formula, symmetry, theory, result
GeSb₃Se₆, No. 146, r²SCAN+rVV10, electron occupation of the 4s subshell per germanium atom 1.7; occupied Ge 4s band center relative to the Fermi level -7.44 eV; electron occupation of the 4p subshell per germanium atom 2.1; electron occupation of the 5s subshell per antimony atom 1.8; occupied Sb 5s band center relative to the Fermi level -8.76 eV; electron occupation of the 5p subshell per antimony atom 2.5
MgPtIn₅, No. 123, r2SCAN, electron occupation of the 5d subshell per platinum atom 9.0; occupied Pt 5d band center relative to the Fermi level -3.71 eV; electron occupation of the 5s subshell per indium atom 1.2; occupied In 5s band center relative to the Fermi level -5.50 eV; electron occupation of the 5p subshell per indium atom 2.1; occupied In 5p band center relative to the Fermi level -3.71 eV
Sc₂MgRh₃, No. 123, r2SCAN, electron occupation of the 3d subshell per scandium atom 1.8; occupied Sc 3d band center relative to the Fermi level -2.42 eV; electron occupation of the 4d subshell per rhodium atom 8.6; occupied Rh 4d band center relative to the Fermi level -2.40 eV
Rb3Li2F6, Fmmm, r2SCAN, electron occupation of the 4p subshell per rubidium atom 6.0; occupied Rb 4p band center relative to the Fermi level -6.93 eV; electron occupation of the 2p subshell per fluorine atom 5.7; occupied F 2p band center relative to the Fermi level -1.01 eV
SrTmAgSe3, P21/m, r²SCAN+rVV10, electron occupation of the 4d subshell per silver atom 9.8; centre of gravity of the occupied Ag 4d states with respect to the top of the valence band -4.13 eV; electron occupation of the 5d subshell per thulium atom 1.9; electron occupation of the 4p subshell per selenium atom 4.9; centre of gravity of the occupied Se 4p states with respect to the top of the valence band -2.47 eV
Mg₃Ag₂Au₄, No. 15, r2SCAN, electron occupation of the 4d subshell per silver atom 9.9; occupied Ag 4d band center relative to the Fermi level -5.17 eV; electron occupation of the 5d subshell per gold atom 9.8; occupied Au 5d band center relative to the Fermi level -4.85 eV
NiHfAsO₆, No. 102, r²SCAN+U, electron occupation of the 3d subshell per nickel atom 8.1; centre of gravity of the occupied Ni 3d states with respect to the top of the valence band -3.54 eV; electron occupation of the 5d subshell per hafnium atom 1.7; centre of gravity of the occupied Hf 5d states with respect to the top of the valence band -3.79 eV; electron occupation of the 4s subshell per arsenic atom 0.6; centre of gravity of the occupied As 4s states with respect to the top of the valence band -9.72 eV
ZrTiZnAl, No. 99, r2SCAN, electron occupation of the 4d subshell per zirconium atom 3.4; occupied Zr 4d band center relative to the Fermi level -1.74 eV; electron occupation of the 3d subshell per titanium atom 3.0; occupied Ti 3d band center relative to the Fermi level -1.57 eV; electron occupation of the 3d subshell per zinc atom 9.9; occupied Zn 3d band center relative to the Fermi level -7.26 eV
Hf₄ZnGa₃, No. 25, r2SCAN, electron occupation of the 4p subshell per gallium atom 2.6; occupied Ga 4p band center relative to the Fermi level -2.68 eV
Hf₂Mn₃Ge, No. 166, r2SCAN, electron occupation of the 5d subshell per hafnium atom 3.2; occupied Hf 5d band center relative to the Fermi level -1.96 eV; electron occupation of the 3d subshell per manganese atom 5.7; occupied Mn 3d band center relative to the Fermi level -2.57 eV; electron occupation of the 4s subshell per germanium atom 1.4; occupied Ge 4s band center relative to the Fermi level -9.56 eV
Rb2KRhH6, Fm-3m, r2SCAN, electron occupation of the 4p subshell per rubidium atom 6.0; centre of gravity of the occupied Rb 4p states with respect to the top of the valence band -10.18 eV; electron occupation of the 3p subshell per potassium atom 6.0; centre of gravity of the occupied K 3p states with respect to the top of the valence band -13.75 eV; electron occupation of the 4d subshell per rhodium atom 8.3; centre of gravity of the occupied Rh 4d states with respect to the top of the valence band -0.83 eV
Fe₆Zn₂CN, No. 12, r2SCAN, electron occupation of the 2p subshell per nitrogen atom 4.4; occupied N 2p band center relative to the Fermi level -7.10 eV
GdZnPO, No. 166, r2SCAN, electron occupation of the 3p subshell per phosphorus atom 4.5; centre of gravity of the occupied P 3p states with respect to the top of the valence band -2.90 eV; electron occupation of the 2p subshell per oxygen atom 4.9; centre of gravity of the occupied O 2p states with respect to the top of the valence band -4.31 eV
MgCr₂SnSe₆, No. 146, r2SCAN, electron occupation of the 3d subshell per chromium atom 4.7; centre of gravity of the occupied Cr 3d states with respect to the top of the valence band -2.06 eV; electron occupation of the 5s subshell per tin atom 1.3; centre of gravity of the occupied Sn 5s states with respect to the top of the valence band -7.63 eV; electron occupation of the 5p subshell per tin atom 2.0; electron occupation of the 4p subshell per selenium atom 4.7
Y₇Ir₂Te₂, No. 44, r2SCAN, electron occupation of the 5p subshell per tellurium atom 4.5; occupied Te 5p band center relative to the Fermi level -4.00 eV
Pt₇InP₂, No. 139, r2SCAN, electron occupation of the 5d subshell per platinum atom 8.9; occupied Pt 5d band center relative to the Fermi level -3.92 eV; electron occupation of the 5s subshell per indium atom 1.1; occupied In 5s band center relative to the Fermi level -7.00 eV; electron occupation of the 5p subshell per indium atom 2.2; occupied In 5p band center relative to the Fermi level -4.87 eV